First-principles data

Q: What does PET-OMat-S (machine-learned potential) give for Ti4VC4 [I4/m] (on the lattice of Ti4HfC4)?
A: The lowest optical phonon at the zone centre (negative if imaginary) is 213.4 cm⁻¹.

Q: What does vdW-DF3-opt2 give for Rb2Ag2SeTe [P-6m2]?
A: The volume is 32 Å³ per atom.

Q: What does r2SCAN+rVV10 give for Mn5SSe3Te [R3m] (on the lattice of Zn5SSe3Te)?
A: The density of states within about 0.2 eV of the Fermi level is 0.228 states/eV per atom, the spin polarisation near the Fermi level is -57.95 % and the largest spin moment on one atom is 4.446 μB.

Task: estimate the r2SCAN+D3(BJ) result for Ge4SF6 [R3] (at 4.5 GPa).
Answer: lowest optical phonon at the zone centre (negative if imaginary) 75.81 cm⁻¹

Q: What does SCAN give for BaScO3 [Pm-3m]?
A: The calculated band gap is 0.0 eV.

Q: What does r²SCAN give for LiF [Fm-3m] (+1.6% biaxial strain in the (110) plane, other dimensions held)?
A: The calculated smallest direct gap is 10.28 eV.
In experiments on unstrained LiF (Fm-3m), the band gap is 13.6 eV (direct).

Task: estimate the RPA@r2SCAN result for LiSr2CuO4 [P4/mmm].
Answer: energy of formation -2.2 eV per atom

Task: estimate the PET-OMat-S (machine-learned potential) result for TaWTi2C4 [P3m1] (remark: doubtful: the cell is unstable against strain in DFT).
Answer: bulk modulus 261 GPa

Task: estimate the r2SCAN+SOC result for InFeB2O6 [R-3] (-2% uniaxial strain along [11-20]) (remark: not the ground state).
Answer: largest spin moment on one atom 4.189 μB and largest orbital moment on one atom, in size 0.013 μB

Task: estimate the HSE06 result for CrGe2 [P6_222].
Answer: calculated band gap 1.2 eV

Task: estimate the HSE06 result for In5AlP5As [P3m1].
Answer: calculated smallest direct gap 1.290 eV

Task: estimate the GGA-PBEsol result for CaSc2O4 [P2_1/m] (remark: doubtful).
Answer: hole mass (harmonic mean over directions) 1.257 m_e

Q: What does rVV10 give for Sn4SiGe3Se12 [P1]?
A: The bulk modulus is 25 GPa.

Q: What does GGA-PBEsol give for Rh3PtAl4 [Pmmm] (at 6 GPa)?
A: The volume is 13 Å³ per atom.

Task: estimate the HSE06 result for ZnBiO2I [I4mm].
Answer: volume 20 Å³ per atom

Task: estimate the optPBE-vdW result for CoAlSb [F-43m].
Answer: lowest optical phonon at the zone centre (negative if imaginary) 204.1 cm⁻¹